Q: What does RPBE give for copper diffusion in bulk face-centered cubic gold (remark: the same calculation in r2SCAN missed its lab check)?
A: The activation energy for migration of the Cu–vacancy pair on Au sites is 0.49 eV.